crystal; case; theory; remark; result
an interstitial O2 molecule in amorphous InGaZnO4 of low density (5.24 g/cm³); at a site beside a void where it rests at charge 0 as a triplet O2 molecule, with O bonded to no metal, and O bonded to no metal; HISS; "a learned potential made the glass; not checked against measurements, and a related check on crystals missed; one site in one model"; "transition level ε(0/2-) measured down from the CBM 0.64 eV; transition level ε(0/-) measured down from the CBM 0.68 eV; transition level ε(-/2-) measured down from the CBM 0.61 eV"
H interstitial in amorphous In-Ga-Zn-O (In:Ga:Zn = 3:1:1); 168-atom supercell, sample 3; DD-PBE0; "a learned potential made the glass; not checked against measurements"; "conduction band minimum minus the (+1/-1) transition level from the lowest formation energy over sites in each charge state (only the hydride included for -1) -0.93 eV; (+1/-1) charge transition level below the conduction band minimum, between the most stable site of each charge state -0.43 eV"
interstitial O in amorphous In-Ga oxide (In:Ga = 1:2); at a site where it rests at charge 0 as a peroxide ion, with O bonded to Ga at 1.95 Å, In at 2.20 Å, and O bonded to Ga at 2.02 Å, In at 2.17 Å; HSE06 (relaxed in HSE06); "a learned potential made the glass; not checked against measurements, and a related check on crystals missed; one site in one model"; "transition level ε(0/-) measured down from the CBM 0.74 eV; transition level ε(-/2-) measured down from the CBM 1.38 eV; transition level ε(0/2-) measured from the VBM 1.88 eV; transition level ε(0/-) measured from the VBM 2.20 eV; transition level ε(-/2-) measured from the VBM 1.55 eV"
interstitial O₂ molecule in amorphous In-Ga-Zn oxide (In:Ga:Zn = 1:2:1); averaged over void-adjacent sites; DFT (r2SCAN); "a learned potential made the glass; not checked against measurements, and a related check on crystals missed"; "transition level ε(0/2-) measured down from the CBM 0.46 eV; transition level ε(0/-) measured down from the CBM 0.59 eV; transition level ε(-/2-) measured down from the CBM 0.33 eV"
interstitial O in non-crystalline In-Zn oxide of metal ratio In:Zn = 1:1; peroxide site, distances for charge 0: r(In–O_a) = 2.16, 2.16 Å, r(Zn–O_b) = 2.01 Å, r(In–O_b) = 2.23 Å; DD-PBE0; "a learned potential made the glass; not checked against measurements, and a related check on crystals missed; one site in one model"; "transition level ε(0/2-) measured down from the CBM 0.79 eV; transition level ε(0/2-) measured from the VBM 1.97 eV"
N dopant at the O site of amorphous In-Zn-O with cation ratio In:Zn = 1:2; site mean; DFT (r2SCAN); "a learned potential made the glass; not checked against measurements, and a related check on crystals missed; a single hole may be bound too weakly"; "transition level ε(+/0) measured down from the CBM 0.39 eV; transition level ε(0/-) measured down from the CBM 0.27 eV; transition level ε(+/0) measured from the VBM 0.58 eV; transition level ε(0/-) measured from the VBM 0.69 eV"
single F-for-O substitution in an amorphous oxide with cation composition In:Ga:Zn = 2:1:3; fourfold oxygen site, bonds of 2.10, 2.10 and 2.26 Å to In and 2.17 Å to Zn before defect formation; HSE06 (relaxed in HSE06); "a learned potential made the glass; not checked against measurements; one site in one model"; transition level ε(+/-) measured down from the CBM -1.28 eV
F dopant at the O site of amorphous In-Ga-O with cation ratio In:Ga = 1:5; at the oxygen site bound to gallium at 1.87 and 1.94 Å and to indium at 2.16 Å before defect formation; HISS; "a learned potential made the glass; not checked against measurements; one site in one model"; transition level ε(+/-) measured down from the CBM 0.46 eV
single F-for-O substitution in an amorphous oxide with cation composition In:Ga:Zn = 1:3:2; site mean; HISS; "a learned potential made the glass; not checked against measurements; some of its traps are shallow in r2SCAN, and may ionise in a larger cell"; transition level ε(+/-) measured down from the CBM -0.05 eV
N dopant at the O site of amorphous In-Ga-O with cation ratio In:Ga = 2:1; oxygen site, original nearest neighbors: Ga 1.85 Å, In 2.07 Å, In 2.11 Å; HSE06 (relaxed in HSE06); "a learned potential made the glass; not checked against measurements, and a related check on crystals missed; one site in one model; may include the glass's own relaxation"; "transition level ε(+/0) measured down from the CBM 1.23 eV; transition level ε(0/-) measured down from the CBM 0.59 eV; transition level ε(+/-) measured from the VBM 1.68 eV; transition level ε(+/0) measured from the VBM 1.36 eV; transition level ε(0/-) measured from the VBM 2.00 eV"
self-trapped holes (a peroxide at charge +2) in amorphous In2O3; on atoms within a few Å of an O site at the top of the valence band, originally bonded to In at 2.14 Å, In at 2.21 Å, In at 2.31 Å, In at 2.31 Å; hybrid DFT (HSE06); "a learned potential made the glass; not checked against measurements, and a related check on crystals missed; one site in one model"; "transition level ε(2+/0) measured down from the CBM 1.04 eV; transition level ε(2+/0) measured from the VBM 0.88 eV"
O interstitial in amorphous In-Ga-Zn-O (In:Ga:Zn = 3:1:2); site relaxing to an O–O peroxide dimer in the 0 charge state, with neighbors Ga at 1.86 Å and In at 2.27 Å on one end, Zn at 2.02 Å and In at 2.32 Å on the other; DD-PBE0; "a learned potential made the glass; not checked against measurements, and a related check on crystals missed; a single hole may be bound too weakly; one site in one model"; "transition level ε(0/-) measured down from the CBM 0.35 eV; transition level ε(-/2-) measured down from the CBM 1.31 eV; transition level ε(0/-) measured from the VBM 2.75 eV; transition level ε(-/2-) measured from the VBM 1.79 eV"
Cl on O's site in amorphous In-Ga-Zn oxide (In:Ga:Zn = 2:3:1); at an O site originally bonded to Ga at 1.87 Å, Ga at 2.04 Å, In at 2.26 Å, In at 2.41 Å; DFT (r2SCAN); "a learned potential made the glass; not checked against measurements; one site in one model; may include the glass's own relaxation; in a larger cell the conduction band may take its electrons"; transition level ε(+/-) measured down from the CBM -1.00 eV
fluorine substituting for oxygen in amorphous Ga₂O₃; O site, first coordination shell in the undefected structure: 3 Ga at 1.79, 1.86, 1.98 Å; hybrid DFT (HSE06); "a learned potential made the glass; not checked against measurements; one site in one model; the ion has left its site, so it's more like an interstitial near a neutral vacancy"; transition level ε(+/-) measured down from the CBM -0.12 eV
single N-for-O substitution in an amorphous oxide with cation composition In:Ga:Zn = 5:1:6; oxygen site, original nearest neighbors: Ga 1.82 Å, In 2.15 Å, In 2.16 Å; DFT (r2SCAN); "a learned potential made the glass; not checked against measurements, and a related check on crystals missed; a single hole may be bound too weakly; one site in one model; may include the glass's own relaxation"; "transition level ε(+/0) measured down from the CBM 0.15 eV; transition level ε(0/-) measured down from the CBM -0.02 eV; transition level ε(+/0) measured from the VBM 0.97 eV; transition level ε(0/-) measured from the VBM 1.14 eV"
F on O's site in amorphous In-Ga-Zn oxide (In:Ga:Zn = 4:2:3); at an O site originally bonded to Ga at 1.83 Å, Zn at 2.03 Å, In at 2.18 Å; hybrid DFT (HSE06); "a learned potential made the glass; not checked against measurements; one site in one model"; transition level ε(+/-) measured down from the CBM -1.10 eV
interstitial molecular O₂ in amorphous indium zinc oxide (In:Zn = 1:5); at a site beside a void where it rests at charge 0 as a triplet O2 molecule, with O bonded to Zn at 2.27 Å, and O bonded to Zn at 2.34 Å, Zn at 2.50 Å; HSE06 (relaxed in HSE06); "a learned potential made the glass; not checked against measurements, and a related check on crystals missed; one site in one model"; transition level ε(-/2-) measured down from the CBM 0.27 eV
single Cl-for-O substitution in an amorphous oxide with cation composition In:Ga:Zn = 4:1:1; O site, first coordination shell in the undefected structure: 3 In at 2.11, 2.11, 2.11 Å; DD-PBE0; "a learned potential made the glass; not checked against measurements; one site in one model; may include the glass's own relaxation"; transition level ε(+/-) measured down from the CBM -0.42 eV
an O vacancy in amorphous In-Zn oxide (In:Zn = 5:1); 174-atom sample no. 1; DD-PBE0; "a learned potential made the glass; not checked against measurements"; (+2/0) charge transition level below the conduction band minimum, between the most stable site of each charge state -0.14 eV
F on O's site in amorphous In-Ga oxide (In:Ga = 1:1); at an O site originally bonded to Ga at 1.83 Å, In at 2.09 Å, In at 2.10 Å; hybrid DFT (HSE06); "a learned potential made the glass; not checked against measurements; one site in one model; the ion has left its site, so it's more like an interstitial near a neutral vacancy"; transition level ε(+/-) measured down from the CBM -0.64 eV
interstitial O₂ molecule in amorphous In-Ga-Zn oxide (In:Ga:Zn = 3:2:1); site next to a void, relaxing at q = 0 to triplet O₂ with no O–metal bonds; HSE06 (relaxed in HSE06); "a learned potential made the glass; not checked against measurements, and a related check on crystals missed; one site in one model"; "transition level ε(0/2-) measured down from the CBM 0.34 eV; transition level ε(0/-) measured down from the CBM 0.65 eV; transition level ε(-/2-) measured down from the CBM 0.03 eV"